- bare cubic TaN(100), distorted, C atom (bonded to 3 H and N; one of 6 alike) of intact adsorbed ZrCp(NMe2)3, coverage 0.65 per nm²: RPBE ΔSCF on r2SCAN+rVV10 geometries (remark: its lab check passed, but had no case like this; the thin slab distorts; the surface is metastable, as it has a lower form; the slab is probably too thin, so it may be 0.4 eV off) core-level C 1s binding energy (from the Fermi level, calibrated to one measured line) 286.02 eV
- gas-phase conversion of WCl3F2 to WCl2F3 via protonolysis by HF with release of HCl: ωB97X-D3(BJ) W-Cl distance (reacting bond in the first reactant) 2.22 Å, W-Cl Mayer bond order (reacting bond in the first reactant) 1.25, Hirshfeld charge on the W in the first reactant 0.70 e, H-F distance (reacting bond in the second reactant) 0.93 Å, H-F Mayer bond order (reacting bond in the second reactant) 0.97
- rutile tin(IV) oxide (P42/mnm), defect pair of antimony incorporated on the tin sublattice and gallium incorporated on the tin sublattice (Sb_Sn–Ga_Sn), in its lowest form at each charge: HSE06 (remark: not checked against measurements) relaxation volume (charge 0) -7.3 Å³, slope of the formation energy with tensile biaxial strain in the (001) plane (charge 0) 85 meV/%, slope of the formation energy with tensile strain under uniaxial stress along [100] (charge 0) 18 meV/%
- a-InGaO (In:Ga = 1:5), O atom (bonded to 2 In and 1 Ga; 2.63 Å from the defect) at interstitial H (charge -1; as H on metal; nearest metals Ga at 1.7 Å, In at 1.8 Å, Ga at 2.3 Å, In at 2.8 Å and Ga at 3.6 Å): r²SCAN (remark: such values missed their lab check; a learned potential made the glass; usually not the lowest form at this charge) quadrupole coupling C_Q of ¹⁷O 4.23 MHz, field-gradient asymmetry η 0.40
- ceria (ceric oxide), missing oxygen atom (v_O), net spin 1 μB at charge +1 and 2 μB at charge 0: HSE06 transition level above valence band (+1/0) 2.99 eV, transition level below conduction band (+1/0) 0.64 eV
- interstitial N at the coincidence interface of C54 TiSi2(001) with two sheets of graphene, one solute atom per 0.59 nm², matched at 1:4 surface cells, rotated by 0.1°, graphene strained by -2.8% and -3.4%, with a the shortest axis and c the longest: rev-vdW-DF2 (remark: the same calculation in r2SCAN missed its lab check; an idealized interface, with no sites tried inside the graphene; may depend strongly on the coverage; the fracture surfaces are metastable) Rice-Wang change in the work of separation per solute atom (negative if embrittling) (solute on the TiSi2 fracture surface) -0.70 eV
- Cu(Me-amd) adsorbed on Al/Cu-terminated η2-CuAl(001) (axes b < c < a), Me-amd: N,N'-dimethylacetamidinate: RPBE//rev-vdW-DF2 (remark: the same calculation in rev-vdW-DF2 missed its lab check) adsorption energy (negative if bound) -3.09 eV, formation energy (against Cu(s), CH4(g), NH3(g) and H2(g)) 4.88 eV
- β-Si3N4(0001) with 6.0 NH2 and 6.0 NH per nm², band of the C-C stretch of CH bonded to two C and Ru (the lower in wavenumber of 2 such; one mode per cell) at the reacting site after the step N-H* + RuCp2 → N-Ru(C5H5)* + CpH, 1.5 nm² cell: rev-vdW-DF2 (remark: the product may have lower forms) mean length of the stretching bonds 1.439 Å
- GaN (F-43m), in shear on (111) along [1-10], other stresses relaxed: r²SCAN (remark: this method missed its lab check) ideal shear strength (first peak of the true stress) 18.2 GPa, ratio of the ideal strength to the shear modulus 0.222
- scandium trialuminide (Pm-3m), random substitution of aluminum by ruthenium, 5.8 per 100 lattice sites, or 8% of the Al sites: PBEsol shortest distance from Ru to the nearest Ru 2.95 Å, shortest distance from Ru to the nearest Sc 2.77 Å, shortest distance from Ru to the nearest Al 2.59 Å, shortest distance from Sc to the nearest Sc 3.90 Å, shortest distance from Sc to the nearest Al 2.75 Å, shortest distance from Al to the nearest Al 2.65 Å
- bare a-InGaZnO4, etch step *In + *OH + HBr(g) → *In-Br + H2O(g) (HBr turning OH into H2O, with its Br going to In; once the site has reacted with 1 HBr), 1.16 nm² cell: ωB97M-V//r2SCAN+rVV10 (remark: not checked against measurements; a higher saddle may lie on the way; one patch of a glass that a learned potential made; other bonds change too; the path doesn't form the gaseous product; the reference surface relaxed to a lower form) overall barrier (largest rise from any state to a later one, desorption included) 1.38 eV
- HF attack with Si–N bond breaking at the Si(OH)2-NH site of a Si(OH)2NH(SiH2NH) ring cluster representing silicon nitride in aqueous medium, 3 further explicit waters, etchant at 1 mol/L, direct path with no adduct: ωB97M-V/C-PCM//B3LYP-D4 (remark: this method missed its lab check; the change with temperature is unreliable; ωB97M-V's Si-N barriers are far below those from measured etch rates) log10 of the Eyring rate per bond in s⁻¹ (80 °C, 1 mol/L of etchant) 7.5
- Cl atom replacing Mo at the coincident-lattice interface between tetragonal MoSi2(110) and the O-terminated (0001) face of α-quartz SiO2, one solute atom per 1.59 nm², matched at 9:7 surface cells, rotated by 19°, SiO2 strained by 4.4% and 4%: PBEsol (remark: the same calculation in r2SCAN missed its lab check; an idealized interface, with no sites tried inside the SiO2; the partner has distorted; a lower, rearranged form isn't counted; the conductor would break within itself first; the fracture surfaces are metastable; the bare oxygen-rich face may have a lower form) Rice-Wang change in the work of separation per solute atom (negative if embrittling) (solute on the MoSi2 fracture surface) -1.17 eV
- insertion reaction SnCl2 + SiF2 → Sn(SiClF2)Cl in the gas phase: r2SCAN-D4//ωB97X-D3(BJ) reaction enthalpy at 298 K -109.4 kJ/mol
- the reaction RuH(PF3)* → RuH* + PF3* on Al/Ru-terminated RuAl(110): optB88-vdW//rev-vdW-DF2 (remark: this method puts whole depositions too far uphill; a ligand is bound by another atom than usual) reaction energy (each species adsorbed separately) 0.09 eV
- CO2* → CO* + O* step on an Ir(111) surface pre-dosed with 7.8 CO per nm², 1.03 nm² cell: harmonic transition-state theory on RPBE//rev-vdW-DF2 (remark: the layer rearranges into a higher form than its reference, and a lower one may exist; the reactant is unbound in this method, so this means little) log10 of the forward rate constant in s⁻¹ (200 °C) -7.7, log10 of the forward rate constant in s⁻¹ (300 °C) -4.4, log10 of the forward rate constant in s⁻¹ (400 °C) -2.1
- Sn at the grain boundary of a Σ7 (321)[-111] symmetric tilt bicrystal of bcc Mo, substituting for Mo, 1.08 solute atoms per nm²: LAK + Landauer transport (remark: the same calculation in r2SCAN missed its lab check on pure metals' clean boundaries; may not be converged) specific resistance added to the clean boundary's 0.068 fΩ m², specific resistance 0.870 fΩ m², mean electron reflection probability 49.9 %, Landauer conductance per area 0.5738 ×10¹⁵ S/m²
- C-type yttrium sesquioxide, defect pair of nitrogen incorporated on the oxygen sublattice and germanium incorporated on the yttrium sublattice (N_O–Ge_Y), charge +1, spin 1/2, on the Y site with 6 O at a mean 2.28 Å, about C1 symmetry, nucleus: O with 1 Ge at 1.83 Å and 3 Y at 2.38 to 2.48 Å, 2.84 Å from the atom with the most spin: HSE06 isotropic ¹⁷O hyperfine coupling a -5.46 MHz, axial ¹⁷O hyperfine coupling b (A∥ = a + 2b) -3.77 MHz, quadrupole coupling eQVzz/h of ¹⁷O -5.02 MHz, field-gradient asymmetry η 0.18, net spin on the atom (in its Voronoi cell) 0.020 electrons, net s spin on the atom (in its PAW sphere) 0.001 electrons
- β-Ga2O3 (C2/m), Zn on Ga's site next to interstitial Li, in its lowest form at each charge: r²SCAN (remark: its two charges lie on unlike sites or axes; one charge would lose its carrier to a band; not checked against measurements) transition level above valence band (+1/0) -0.08 eV, pressure coefficient of the transition level's height above the valence band (+1/0) 2 meV/GPa, pressure coefficient of the transition level's depth below the conduction band (+1/0) 44 meV/GPa
- hydroxylated α-Al2O3(0001), with 15.3 bridging OH per nm², reaction O-AlMeCl* + N2O → O-AlCl(OMe)* + N2 (oxidant's insertion; following O-H* + AlMe2Cl → O-AlMeCl* + CH4; the grafted Al is bonded to one O and two OH of the surface), 1.37 nm² cell: r2SCAN+rVV10 (remark: not checked against measurements) adsorption energy before reaction (negative if bound) -0.38 eV, reaction energy (from the separated reactants to the separated products) -3.48 eV, reaction energy (from the separated reactants to the adsorbed products, before desorption) -3.66 eV, desorption energy of the gaseous product 0.18 eV
- dissociation of adsorbed CH3N(CH2)CH2CH2N into CH2N(CH2)CH2CH2N* and H* on Al-terminated Ni2Al3(10-11): rev-vdW-DF2 (remark: not checked against measurements) reaction energy (each species adsorbed separately) -0.16 eV
- amorphous Si2N2O with 1.7 NH2, 3.4 OH and 3.4 NH per nm², C atom (bonded to O and 2 C, and to N of the surface) of intact adsorbed hexafluoroacetylacetone (enol), coverage 0.85 per nm²: HSE06 ΔSCF on r2SCAN+rVV10 geometries (remark: not checked against measurements; one small patch, and a learned potential made the glass; the surface is metastable, as it has a lower form; at best metastable, as a reacted form is lower) core-level C 1s binding-energy shift (relative to C bonded to O and 2 C in gaseous Hhfac, 1.31, 1.36 and 1.52 Å from its heavy neighbours) -0.73 eV
- hafnium(IV) silicate (I41/amd), iron incorporated on the hafnium sublattice (Fe_Hf), in its lowest form at each charge: DD-r2SCAN (remark: not checked against measurements) relaxation volume (charge -1, Fermi level at the valence band top) -2.9 Å³, relaxation volume (charge -1, Fermi level at the conduction band bottom) -6.8 Å³
- wurtzite-type ZnO(0001) capacitor with O-terminated IrO2(101) electrodes at zero bias, 8 cation planes thick, rutile IrO2 strained to fit the film, abrupt single-domain model: RPBE on r2SCAN+rVV10 geometries (remark: the same calculation in r2SCAN+rVV10 missed its lab check; sensitive to spin; a band edge is near the Fermi level in r2SCAN+rVV10, so carriers may spill into the film; includes any change in the interface's bonding) change in the electron barrier on polarization switching (pointing away from the electrode minus toward it) 0.64 eV
- short-circuited Al(001)/BaTiO3(001)/Al(001) capacitor with a tetragonal P4mm film, 16 cation planes thick, ending in TiO2 below and BaO above, fcc Al strained to fit the film, started as one domain, polarized toward the top interface, polarity named as it started, planes counted from the interface that the polarization points away from: r2SCAN+rVV10 (remark: not checked against measurements; the film split into two opposed domains, so its polarization and field are only means; an electrode reconstructed) mean cation Bader charge in cation plane 7 2.26 e, mean cation Bader charge in cation plane 8 1.55 e, mean cation Bader charge in cation plane 9 2.25 e, mean cation Bader charge in cation plane 10 1.55 e, mean cation Bader charge in cation plane 11 2.26 e, mean cation Bader charge in cation plane 12 1.56 e
- Si2H6 adsorbed on bare Cu(100), coverage 0.99 per nm², intact: rev-vdW-DF2 (remark: the same calculation in r2SCAN+rVV10 missed its lab check; at best metastable, as a reacted form is lower in r2SCAN+rVV10) adsorption energy (negative if bound) -0.73 eV
- AlInP2 (P-4m2), iron incorporated on the aluminum sublattice (Fe_Al): DD-RSH-CAM (remark: this method missed its lab check on levels) zero phonon line (electron capture at charge 0) 1.54 eV, relaxation energy (electron capture at charge 0) 0.18 eV, mean phonon energy (electron capture at charge 0) 41 meV, lower bound on the Huang Rhys factor (electron capture at charge 0) 4.5, classical barrier to nonradiative capture (electron capture at charge 0) 2.55 eV, emission peak if radiative (electron capture at charge 0) 1.36 eV
- trinickel silicide (Pm-3m), Re solute, rich limits set by the pure elements or spontaneous vacancies, ignoring other compounds: PBEsol on r2SCAN geometries (remark: the same calculation in r2SCAN missed its lab check) equilibrium activation energy of diffusion by Ni vacancies, from its most stable site (Ni-rich) 4.06 eV, equilibrium activation energy of diffusion by Ni vacancies, from its most stable site (Si-rich) 1.98 eV
- Si2H6* → SiH3SiH2* + H* on Si-terminated IrSi(011) (b < a < c) with 5.1 F nm⁻² preadsorbed, 1.57 nm² cell: optB88-vdW//rev-vdW-DF2 (remark: the same calculation in rev-vdW-DF2 missed its lab check on clean surfaces' barriers; a bond is so stretched that an adsorbate may be little more than its pieces) reverse activation barrier from the separately adsorbed products 1.55 eV
- alpha-quartz silicon(IV) oxide (P3221), defect pair of zirconium incorporated on the silicon sublattice and zirconium incorporated on the silicon sublattice (Zr_Si–Zr_Si), charge -1, spin 1/2, about C1 symmetry, nucleus: O with 1 Si at 1.58 Å and 1 Zr at 1.97 Å, 3.69 Å from the atom with the most spin: DD-PBE0 on HSE06 geometries (remark: a lower, rearranged state exists) isotropic ¹⁷O hyperfine coupling a -19.7 MHz, axial ¹⁷O hyperfine coupling b (A∥ = a + 2b) -3.36 MHz, quadrupole coupling eQVzz/h of ¹⁷O -3.03 MHz, net spin on the atom (in its Voronoi cell) 0.065 electrons
- HfO2(-111) (monoclinic, clean surface), C atom (bonded to 3 H and C; one of 3 alike) of intact adsorbed dicobalt hexacarbonyl tert-butylacetylene, coverage 0.76 per nm²: r2SCAN ΔSCF on r2SCAN+rVV10 geometries (remark: its lab check passed, but had no case like this; at best metastable, as a reacted form is lower) core-level C 1s binding energy (from the vacuum level of the adsorbate-free surface, calibrated to one measured line) 289.49 eV
- hexagonal MoSi2(10-11) surface (Si-terminated) containing one Pt-on-Mo point defect at a depth of 4.6 Å: BEEF-vdW on rescaled rev-vdW-DF2 geometries (remark: the same calculation in rev-vdW-DF2 missed its lab check on pure metals) substitution energy (Pt taken from solid Pt, Mo returned to solid Mo) 1.35 eV